reaction CO* → C* + O* on Si-terminated CoSi2(111) precovered with 3.6 CO per nm², slab cell with a surface area of 1.12 nm² / r2SCAN+rVV10//rev-vdW-DF2 (remark: the same calculation in rev-vdW-DF2 missed its lab check on clean surfaces' barriers) / energy barrier for the surface reaction from the adsorbed initial state 2.48 eV / transition-state energy relative to the separately adsorbed products 0.82 eV / ETS − E(gas-phase reactant) 1.41 eV / transition-state energy relative to that on the clean surface, both referenced to the gas phase 0.89 eV
amorphous SiO2 with 4.1 OH per nm², reaction [C5H9O2]* + HfCp(NMe2)3 → NMe2* + [C5H9O2]Hf(C5H5)(NMe2)2 (HfCp(NMe2)3 = (cyclopentadienyl)tris(dimethylamido)hafnium) at a full inhibitor layer of pivalic acid (bound by tBuCOOH + OH* → C5H9O2* + H2O; 2.8 per nm²), 1.45 nm² cell / r2SCAN+rVV10 (remark: a spectator ligand has slipped on or left its metal; one patch of a glass that a learned potential made; the slab has a lower form) / Bader charge of the reacting Si atom at the transition state 3.27 e / Bader charge of the reacting O atom at the transition state -1.31 e / Bader charge of the reacting Hf atom at the transition state 2.43 e / Bader charge of the reacting N atom at the transition state -1.44 e
gas-phase reaction Hf(CH3)2Cp2 + Si(NH2)4 → Hf(NHSi(NH2)3)(CH3)Cp2 + CH4, second reactant: a molecular model of an amino group; surface modeled: silicon nitride / PW6B95-D3(BJ)//ωB97X-D3(BJ) (remark: not checked against measurements) / ΔHr(T = 298 K) -120.5 kJ mol⁻¹
bare Ru(0001), reaction Hf(OtBu)4 → C16H35HfO4* + H* (by C-H scission; Hf(OtBu)4 = tetrakis(tert-butoxo)hafnium) at a full inhibitor layer of ethanol (bound by EtOH → C2H5O* + ½ H2; 5.7 per nm²), 1.57 nm² cell, gas at 10 Pa / transition-state theory on r2SCAN+rVV10 (remark: not checked against measurements; assumes that the H is carried off; the inhibitors move aside, over an unknown barrier; with estimated vibrations) / log10(net TOF / s⁻¹) at 150 °C, without competing reactions -14.8 / log10(net TOF / s⁻¹) at 250 °C, without competing reactions -13.1 / log10(net TOF / s⁻¹) at 350 °C, without competing reactions -11.9
gaseous SnH2Et⁺, cation of: ethyldihydridotin / ωB97M-V//ωB97X-D3(BJ) / multiplicity of the most stable spin state 1
monolayer α-In2Se3, at +1% biaxial strain, uniform polarization reversal at fixed lattice, starting with the fourfold metal below and sixfold above, s is the path length over all atoms / r2SCAN+rVV10 (remark: not checked against measurements) / energy relative to the start at s = 0.27 Å 3.9 meV per 5-atom cell / energy relative to the start at s = 0.55 Å 13.8 meV per 5-atom cell / energy relative to the start at s = 0.83 Å 26.5 meV per 5-atom cell / energy relative to the start at s = 1.05 Å 35.3 meV per 5-atom cell / energy relative to the start at s = 1.31 Å 43.6 meV per 5-atom cell / energy relative to the start at s = 1.58 Å 45.9 meV per 5-atom cell
amorphous Ga-Zn oxide (Ga:Zn = 5:1), O atom (neighbours Ga at 1.87 Å (which has 4 O), Ga at 1.91 Å (4 O), Ga at 1.93 Å (4 O); 1.81 Å from the defect) at an O vacancy (charge +2; the missing O was bonded to 2 Ga and 2 Zn; nearest metals Ga at 2.2 Å, Ga at 2.4 Å, Zn at 2.5 Å, Zn at 2.7 Å and Ga at 3.0 Å) / LAK on r2SCAN geometries (remark: such values missed their lab check; a learned potential made the glass; includes a lasting rearrangement of the glass) / C_Q (e²qQ/h) of ¹⁷O 3.82 MHz / quadrupole asymmetry parameter η 0.80
wurtzite AlN doped with 16.7% Gd on the cation sites, (0001) layer biaxially strained by +2%, one Al40Gd8N48 quasirandom cell, no configurational averaging / DFT (PBEsol) (remark: not checked against measurements) / static dielectric constant perpendicular to c at fixed strain 10.26 / clamped static relative permittivity along the c axis 12.86